First-principles data

| crystal | space group | system | method | remark | result |
|---|---|---|---|---|---|
| cubic GaAs | - | Se–Mg complex (SeAs–MgGa), charge 0, atom: Mg with 3 As at 2.53 Å and 1 Se at 2.59 Å, part of the defect | PBEsol ΔSCF on r²SCAN geometries | such values missed their lab check, which had only other elements; one k-point can split like atoms by about 0.3 eV; the frozen core may make Mg's shifts 10 to 20% too large | core-level Mg 2p binding-energy shift (relative to Mg on Ga's site at charge -1) 0.61 eV |
| monoclinic HfO2 | P21/c | Sc–Mg complex (ScHf–MgHf), charge -1, atom: Mg with 7 O at 2.03 to 2.30 Å, part of the defect | HSE06 ΔSCF on r²SCAN geometries | such values missed their lab check, which had only other elements; the frozen core may make Mg's shifts 10 to 20% too large | core-level Mg 2p binding-energy shift (relative to Mg on Hf's site at charge -2) 0.47 eV |
| hexagonal BN | - | H–Mg complex (H_i–Mg_B), at the measured lattice, charge 0, atom: Mg with 4 N at 1.91 to 2.16 Å and 1 H at 2.00 Å, part of the defect | HSE06 ΔSCF on r²SCAN geometries | such values missed their lab check, which had only other elements; the frozen core may make Mg's shifts 10 to 20% too large | core-level Mg 2p binding-energy shift (relative to Mg on B's site at charge -1) 2.48 eV |
| β-Si3N4 | P63/m | Si–Mg complex (SiN–MgSi), charge +3, on the N site with 3 Si at 1.73 to 1.74 Å, atom: Mg with 6 N at 2.24 to 2.82 Å and 2 Si at 2.89 Å, part of the defect | r²SCAN ΔSCF | such values missed their lab check, which had only other elements; the frozen core may make Mg's shifts 10 to 20% too large | core-level Mg 2p binding-energy shift (relative to Mg on Si's site at charge -2) 7.31 eV; initial-state part of the Mg 2p shift (relative to Mg on Si's site at charge -2) 7.45 eV; final-state (screening) part of the Mg 2p shift (relative to Mg on Si's site at charge -2) -0.14 eV |
| ZB InP | - | P–Mg complex (PIn–MgIn), charge -1, atom: Mg with 4 P at 2.49 to 2.59 Å, part of the defect | PBEsol ΔSCF on r²SCAN geometries | such values missed their lab check, which had only other elements; one k-point can split like atoms by about 0.3 eV; the frozen core may make Mg's shifts 10 to 20% too large | core-level Mg 2p binding-energy shift (relative to Mg on In's site at charge -1) 0.25 eV |
| zinc-blende GaP | - | vacancy–Mg complex (VP–MgGa), charge 0, atom: Mg with 3 P at 2.49 to 2.51 Å, part of the defect | PBEsol ΔSCF on r²SCAN geometries | such values missed their lab check, which had only other elements; one k-point can split like atoms by about 0.3 eV; the frozen core may make Mg's shifts 10 to 20% too large | core-level Mg 2p binding-energy shift (relative to Mg on Ga's site at charge -1) 1.09 eV |
| rock-salt MgO | - | Os incorporated on the Mg sublattice (OsMg), charge 0, atom: Mg with 6 O at 2.10 to 2.11 Å, 3.0 Å from the defect | HSE06 ΔSCF on r²SCAN geometries | such values missed their lab check, which had only other elements; the frozen core may make Mg's shifts 10 to 20% too large | core-level Mg 2p binding-energy shift (relative to the perfect crystal) 0.04 eV |